Computed values

In₂SnS in I-42d, No. 122 was studied in SOGGA, where its lowest q = 0 optical phonon frequency ν_opt (minus sign if imaginary) equals 34.05 cm-1.

Y₆Co₄NiPd in I4/mmm, No. 139 (+2.4% strain along [100], no Poisson relaxation) was studied in r²SCAN, where its lowest q = 0 optical phonon frequency ν_opt (minus sign if imaginary) equals 63.22 cm-1.

ordered GeS₁.₅Se₀.₂₅Te₀.₂₅ in R3m, No. 160 was studied in PET-OMat-S (machine-learned potential), where its lowest q = 0 optical phonon frequency ν_opt (minus sign if imaginary) equals 65.29 cm-1.

ordered BeZnTe₀.₅Se₁.₅ in Pm, No. 6 ((100) in-plane biaxial strain of +2%) was studied in r²SCAN, where its lowest q = 0 optical phonon frequency ν_opt (minus sign if imaginary) equals 56.46 cm-1, its average electronic part of the relative permittivity equals 6.315 and its direction-averaged n(0) equals 2.513.